DFT results

1. polar orthorhombic (Pca21) HfO2 with Al on 6.25% of the cation sites and compensating vacancies on 1.56% of the O sites, with the dopants filling adjacent cation planes in turn, normal to the polar phase's b axis, stress-free, Hf30Al2O63 cell, uniform polarization reversal with oxygen crossing the cation planes, through Pbcm: HSE06 on r2SCAN+rVV10 geometries (remark: not checked against measurements) switching barrier Eb 202.6 meV per formula unit
2. Y-doped polar orthorhombic HfO2 (Pca2₁) with Y on 6.25% of cation sites and charge-compensating vacancies on 1.56% of O sites, 0 GPa, one Hf30Y2O63 quasirandom supercell, spatially uniform +P to −P switching, tetragonal pathway: r²SCAN (remark: not checked against measurements; the tetragonal structure is distorted) switching barrier Eb 66.1 meV per formula unit, energy difference between the reversed and initial states at fixed dopant positions 17.5 meV per formula unit
3. polar orthorhombic (Pca21) Hf0.5Zr0.5O2 with Sn on 6.25% of the cation sites and uncompensated vacancies on 3.12% of the O sites, stress-free, one quasi-random Hf15Zr15Sn2O62 cell, uniform polarization reversal with oxygen crossing the cation planes, through Pbcm: LDA (remark: not checked against measurements) switching barrier Eb 125.9 meV per formula unit, energy difference between the reversed and initial states at fixed dopant positions 1.8 meV per formula unit, half of the polarisation reversal 2P_s along the c-axis 65.3 μC/cm²
4. Gd-doped polar orthorhombic Hf0.5Zr0.5O2 (Pca2₁) with Gd on 6.25% of cation sites and charge-compensating vacancies on 1.56% of O sites, (001) film, εxx = εyy = +3%, single SQS cell (Hf15Zr15Gd2O63), lowest unconstrained switching pathway found, 32 f.u. switched: HSE06 on r2SCAN+rVV10 geometries (remark: not checked against measurements; the path passes a structure below both polar states; its saddle is one of uniform reversal) switching barrier Eb 16.1 meV per formula unit
5. Y-doped polar orthorhombic ZrO2 (Pca2₁) with Y on 6.25% of cation sites and charge-compensating vacancies on 1.56% of O sites, (001) film, εxx = εyy = 0%, single SQS cell (Zr30Y2O63), lowest unconstrained switching pathway found, 32 f.u. switched: HSE06 on r2SCAN+rVV10 geometries (remark: not checked against measurements) switching barrier Eb 28.1 meV per formula unit
6. polar orthorhombic Hf0.5Zr0.5O2 (space group 29) with a cation-site Ce fraction of 6.25%, (111) film, εxx = εyy = -1%, single SQS cell (Hf15Zr15Ce2O64), lowest unconstrained switching pathway found, 32 f.u. switched: r²SCAN (remark: not checked against measurements) switching barrier Eb 41.5 meV per formula unit
7. wurtzite Al0.67Sc0.33N with La on 16.7% of the cation sites, (0001) film at +3% biaxial strain, one quasi-random Al24Sc16La8N48 cell, uniform polarization reversal through the layered hexagonal structure: HSE06 on r2SCAN+rVV10 geometries (remark: not checked against measurements) switching barrier Eb 145.6 meV per formula unit
8. Ca-doped polar orthorhombic Hf0.5Zr0.5O2 (Pca2₁) with Ca on 9.38% of cation sites and charge-compensating vacancies on 4.69% of O sites, stress-free boundary conditions, one quasirandom Zr15Hf14Ca3O61 simulation cell, whole-cell polarization switching that swaps polar and spacer layers: GGA-PBEsol (remark: not checked against measurements; a more distorted form of the stress-free polar phase is lower; includes an atom's hop to another site) switching barrier Eb 8.9 meV per formula unit, energy difference between the reversed and initial states at fixed dopant positions -2.8 meV per formula unit, half of the polarisation reversal 2P_s along the c-axis 37.2 μC/cm²
9. (Mg, Ta)-codoped w-AlN with Mg on 16.7% and Ta on 8.33% of cation sites, (0001) film, εxx = εyy = +3%, single SQS cell (Al36Mg8Ta4N48), lowest unconstrained switching pathway found, 48 f.u. switched: LDA (remark: not checked against measurements) switching barrier Eb 63.7 meV per formula unit
10. polar orthorhombic (Pca21) ZrO2 with Gd on 12.5% of the cation sites, Ti on 6.25% of the cation sites and compensating vacancies on 3.12% of the O sites, stress-free, one quasi-random Zr26Gd4Ti2O62 cell, uniform polarization reversal with oxygen crossing the cation planes, through Pbcm: HSE06 on r2SCAN+rVV10 geometries (remark: not checked against measurements; the polar phase is strongly distorted) switching barrier Eb 143.4 meV per formula unit
11. polar orthorhombic Hf0.5Zr0.5O2 (space group 29) with a cation-site Ti fraction of 6.25%, film orientation (111), biaxial strain -2%, one Hf15Zr15Ti2O64 SQS, switching path: uniform, via tetragonal: GGA-PBEsol (remark: not checked against measurements) switching barrier Eb 44.7 meV per formula unit, energy difference between the reversed and initial states at fixed dopant positions -0.5 meV per formula unit, half of the polarisation reversal 2P_s along the c-axis 58.8 μC/cm²
12. Cr-doped polar orthorhombic ZrO2 (Pca2₁) with Cr on 6.25% of cation sites and charge-compensating vacancies on 1.56% of O sites, fully relaxed, one Zr30Cr2O63 SQS, lowest unconstrained polarization switching pathway found for 32 f.u.: LDA (remark: not checked against measurements; the saddle is unconfirmed) switching barrier Eb 24.5 meV per formula unit
13. wurtzite GaN with Ca on 12.5% of the cation sites and Zr on 12.5% of the cation sites, stress-free, one quasi-random Ga36Ca6Zr6N48 cell, lowest unconstrained path found for polarization reversal in 48 formula units: HSE06 on r2SCAN+rVV10 geometries (remark: not checked against measurements) switching barrier Eb 69.7 meV per formula unit
14. Cd-doped polar orthorhombic ZrO2 (Pca2₁) with Cd on 6.25% of cation sites and charge-compensating vacancies on 3.12% of O sites, stress-free boundary conditions, one quasirandom Zr30Cd2O62 simulation cell, whole-cell polarization switching that swaps polar and spacer layers: r2SCAN+rVV10 (remark: not checked against measurements) switching barrier Eb 49.7 meV per formula unit, energy difference between the reversed and initial states at fixed dopant positions 39.5 meV per formula unit, half of the polarisation reversal 2P_s along the c-axis 47.9 μC/cm²
15. wurtzite AlN doped with 33.3% In on the cation sites, (0001)-oriented film at +1% epitaxial strain, biaxial, one Al32In16N48 special quasirandom structure, uniform switching through the hexagonal layered (h-BN-type) phase: r²SCAN (remark: not checked against measurements) switching barrier Eb 457.4 meV per formula unit, energy difference between the reversed and initial states at fixed dopant positions -0.1 meV per formula unit, half of the polarisation reversal 2P_s along the c-axis 120.9 μC/cm²
16. polar orthorhombic Hf0.5Zr0.5O2 (space group 29) with a cation-site Ge fraction of 6.25%, fully relaxed, one Hf15Zr15Ge2O64 SQS, uniform shift-across (SA) switching path through Pbcm, O passing through the cation planes: GGA-PBEsol (remark: not checked against measurements) switching barrier Eb 157.6 meV per formula unit, energy difference between the reversed and initial states at fixed dopant positions 0.5 meV per formula unit, half of the polarisation reversal 2P_s along the c-axis 76.0 μC/cm²
17. La,Ti-codoped polar orthorhombic (Pca2_1) Hf0.5Zr0.5O2 with La on 12.5% and Ti on 6.25% of the cation sites and compensating vacancies on 3.12% of the O sites, fully relaxed, one Hf13Zr13La4Ti2O62 SQS, uniform shift-across (SA) switching path through Pbcm, O passing through the cation planes: r²SCAN (remark: not checked against measurements; includes an atom's hop to another site) switching barrier Eb 188.3 meV per formula unit, energy difference between the reversed and initial states at fixed dopant positions 17.2 meV per formula unit, half of the polarisation reversal 2P_s along the c-axis 75.4 μC/cm²
18. wurtzite Al0.67Sc0.33N with Gd on 16.7% of the cation sites, stress-free, one quasi-random Al24Sc16Gd8N48 cell, lowest unconstrained path found for polarization reversal in 48 formula units: HSE06 on r2SCAN+rVV10 geometries (remark: not checked against measurements) switching barrier Eb 40.9 meV per formula unit
19. Y-doped polar orthorhombic HfO2 (Pca2₁) with Y on 12.5% of cation sites and charge-compensating vacancies on 3.12% of O sites, fully relaxed, one Hf28Y4O62 SQS, lowest unconstrained polarization switching pathway found for 32 f.u.: r2SCAN+rVV10 (remark: not checked against measurements; its saddle is one of uniform reversal) switching barrier Eb 35.7 meV per formula unit
20. wurtzite GaN with Y on 33.3% of the cation sites, (0001) film at -3% biaxial strain, one quasi-random Ga32Y16N48 cell, uniform polarization reversal through the layered hexagonal structure: r2SCAN+rVV10 (remark: not checked against measurements) switching barrier Eb 433.6 meV per formula unit, energy difference between the reversed and initial states at fixed dopant positions 2.9 meV per formula unit
21. polar orthorhombic Hf0.5Zr0.5O2 (space group Pca2_1) with 12.5% of the cations replaced by Al and 12.5% by Ta, fully relaxed, one Hf12Zr12Al4Ta4O64 SQS, uniform shift-across (SA) switching path through Pbcm, O passing through the cation planes: LDA (remark: not checked against measurements) switching barrier Eb 130.5 meV per formula unit, energy difference between the reversed and initial states at fixed dopant positions 3.1 meV per formula unit, half of the polarisation reversal 2P_s along the c-axis 77.4 μC/cm²
22. wurtzite AlN doped with 4.17% Gd on the cation sites, fully relaxed, one Al46Gd2N48 SQS, lowest unconstrained polarization switching pathway found for 48 f.u.: HSE06 on r2SCAN+rVV10 geometries (remark: not checked against measurements) switching barrier Eb 79.9 meV per formula unit
23. cation–anion codoped Pca2₁ ZrO2 (Y on 12.5% of cation sites, F on 6.25% of anion sites), stress-free boundary conditions, one quasirandom Zr28Y4O60F4 simulation cell, whole-cell polarization switching that swaps polar and spacer layers: GGA-PBEsol (remark: not checked against measurements) switching barrier Eb 78.1 meV per formula unit, energy difference between the reversed and initial states at fixed dopant positions 65.7 meV per formula unit, half of the polarisation reversal 2P_s along the c-axis 49.0 μC/cm²
24. wurtzite AlN with B on 16.7% of the cation sites, with the dopants filling whole columns along c, stress-free, Al40B8N48 cell, lowest unconstrained path found for polarization reversal in 48 formula units: GGA-PBEsol (remark: not checked against measurements) switching barrier Eb 87.5 meV per formula unit
25. polar orthorhombic (Pca21) Hf0.5Zr0.5O2 with Cd on 9.38% of the cation sites and compensating vacancies on 4.69% of the O sites, stress-free, one quasi-random Zr15Hf14Cd3O61 cell, uniform polarization reversal with oxygen crossing the cation planes, through Pbcm: GGA-PBEsol (remark: not checked against measurements; the polar phase is strongly distorted; a more distorted form of the stress-free polar phase is lower) switching barrier Eb 178.9 meV per formula unit, energy difference between the reversed and initial states at fixed dopant positions 47.8 meV per formula unit, half of the polarisation reversal 2P_s along the c-axis 71.7 μC/cm²
26. (Mg, Si)-codoped w-AlN with Mg on 25% and Si on 25% of cation sites, no applied stress, one quasirandom Al24Mg12Si12N48 supercell, single-domain homogeneous reversal by way of the h-BN-type structure: LDA (remark: not checked against measurements) switching barrier Eb 224.3 meV per formula unit, energy difference between the reversed and initial states at fixed dopant positions 16.6 meV per formula unit, half of the polarisation reversal 2P_s along the c-axis 134.5 μC/cm²
27. polar orthorhombic (Pca21) HfO2 with Y on 6.25% of the cation sites, Sc on 6.25% of the cation sites and compensating vacancies on 3.12% of the O sites, stress-free, one quasi-random Hf28Y2Sc2O62 cell, uniform polarization reversal with oxygen crossing the cation planes, through Pbcm: LDA (remark: not checked against measurements) switching barrier Eb 163.5 meV per formula unit, energy difference between the reversed and initial states at fixed dopant positions -2.4 meV per formula unit, half of the polarisation reversal 2P_s along the c-axis 69.8 μC/cm²
28. wurtzite AlN doped with 8.33% Sc on the cation sites, (0001)-oriented film at +1% epitaxial strain, biaxial, one Al44Sc4N48 special quasirandom structure, uniform switching through the hexagonal layered (h-BN-type) phase: r²SCAN (remark: not checked against measurements) switching barrier Eb 311.4 meV per formula unit, energy difference between the reversed and initial states at fixed dopant positions 0.0 meV per formula unit
29. polar orthorhombic (Pca21) Hf0.5Zr0.5O2 with Ca on 3.12% of the cation sites and compensating vacancies on 1.56% of the O sites, (111) film at +3% biaxial strain, one quasi-random Zr16Hf15CaO63 cell, lowest unconstrained path found for polarization reversal in 32 formula units: HSE06 on r2SCAN+rVV10 geometries (remark: not checked against measurements; the saddle is unconfirmed) switching barrier Eb 4.9 meV per formula unit
30. wz-GaN with Ti and compensating vacancies on 12.5% and 4.17% of the cation lattice sites, respectively, no applied stress, one quasirandom Ga40Ti6N48 supercell, single-domain homogeneous reversal by way of the h-BN-type structure: GGA-PBEsol (remark: not checked against measurements) switching barrier Eb 316.3 meV per formula unit, energy difference between the reversed and initial states at fixed dopant positions 20.8 meV per formula unit, half of the polarisation reversal 2P_s along the c-axis 131.4 μC/cm²
31. Sc-doped polar orthorhombic Hf0.5Zr0.5O2 (Pca2₁) with Sc on 6.25% of cation sites and charge-compensating vacancies on 1.56% of O sites, (111) film, εxx = εyy = +2%, single SQS cell (Hf15Zr15Sc2O63), lowest unconstrained switching pathway found, 32 f.u. switched: HSE06 on r2SCAN+rVV10 geometries (remark: not checked against measurements; the path passes a structure below both polar states) switching barrier Eb 24.6 meV per formula unit
32. Al-doped polar orthorhombic (Pca2_1) HfO2 with Al on 6.25% of cation sites, compensating vacancies on 1.56% and uncompensated vacancies on 1.56% of the O sites, fully relaxed, one Hf30Al2O62 SQS, lowest unconstrained polarization switching pathway found for 32 f.u.: r²SCAN (remark: not checked against measurements; the saddle is unconfirmed; a path that begins at a vacancy wasn't tried) switching barrier Eb 59.6 meV per formula unit